DFT results

* ordered Mg₀.₅Cd₀.₅SnP₂ (space group I4̄, no. 82), (001) face, a half layer of P termination above MgSn, from the bulk band edges: r²SCAN+rVV10 E_vac − E_VBM 5.56 eV
* ZnS (space group F-43m), Se migration by the vacancy mechanism, zinc-blende, on S's site, paired with a vacancy of S, charge +2: HSE migration barrier in all three dimensions 1.76 eV, highest solute-jump saddle-point energy Esp 1.40 eV